Formula & Symmetry & Case & Method & Result \\
\hline
Sr3Cr2Ge3O12 & Ia-3d & - & a learned potential, on slabs that it relaxed and DFT didn't & ⟨γ⟩_Wulff (MLIP-relaxed slabs, not DFT-relaxed) 1.56 J/m2; Wulff area fraction of the main facet family from slabs relaxed with a machine-learning potential but not with DFT 62 %; flatness of the equilibrium crystal shape from slabs relaxed with a machine-learning potential rather than DFT 1; elongation of the equilibrium crystal shape from slabs relaxed with a machine-learned potential rather than DFT 1; sphericity of the equilibrium crystal shape from slabs relaxed with a machine-learning potential rather than DFT 0.95 \\
Ba₃Ta₃O₁₀ & Cmcm & - & r2SCAN & V/N 14.6 Å³/atom \\
LiHfAl₂ & Fm3̄m & (2 1 0)-oriented surface & PBEsol & surface formation energy 1.39 J/m2 \\
Li₆BaCd₂O₆ & R3̄ & - & PBEsol & Wulff-averaged surface energy 0.48 J/m2; percentage of total facet area from the dominant form in the equilibrium morphology 69 %; ECS flatness 1.17; Wulff shape elongation 1; sphericity Ψ of the equilibrium particle shape 0.87; energy of formation of a 5 nm nanocrystal -1.651 eV/atom \\